lanthanum yttrium telluride (La₅YTe₆) (space group #12) | r2SCAN+rVV10 | ⟨V_Bader⟩(La): 24.8 Å³ | ⟨V_Bader⟩(Y): 17.6 Å³ | ⟨V_Bader⟩(Te): 42.2 Å³
MgAl2O4 (space group P3m1) | DFT (r2SCAN) | ⟨V_Bader⟩(Mg): 4.9 Å³ | ⟨V_Bader⟩(Al): 3.2 Å³ | ⟨V_Bader⟩(O): 13.7 Å³
intermetallic Mg₂Au₂Zn (space group #127) | DFT (r2SCAN) | ⟨V_Bader⟩(Mg): 6.1 Å³ | ⟨V_Bader⟩(Au): 30.6 Å³ | ⟨V_Bader⟩(Zn): 18.0 Å³
intermetallic Mg₂In (space group #189) | DFT (r2SCAN) | ⟨V_Bader⟩(Mg): 9.0 Å³ | ⟨V_Bader⟩(In): 50.0 Å³
Na2AgInBr6 (space group R3) | r2SCAN+rVV10 | ⟨V_Bader⟩(Na): 9.6 Å³ | ⟨V_Bader⟩(Ag): 20.2 Å³ | ⟨V_Bader⟩(In): 15.4 Å³ | ⟨V_Bader⟩(Br): 37.4 Å³
yttrium bismuth arsenide (Y₃BiAs) (space group #62) | r2SCAN+rVV10 | ⟨V_Bader⟩(Y): 19.8 Å³ | ⟨V_Bader⟩(Bi): 44.1 Å³ | ⟨V_Bader⟩(As): 34.1 Å³
Ta6NiGa2 (space group P-62m) | DFT (r2SCAN) | ⟨V_Bader⟩(Ta): 16.5 Å³ | ⟨V_Bader⟩(Ni): 15.0 Å³ | ⟨V_Bader⟩(Ga): 17.3 Å³
intermetallic ZrFe₄Ga (space group #216) | DFT (r2SCAN) | ⟨V_Bader⟩(Zr): 13.6 Å³ | ⟨V_Bader⟩(Fe): 13.3 Å³ | ⟨V_Bader⟩(Ga): 15.6 Å³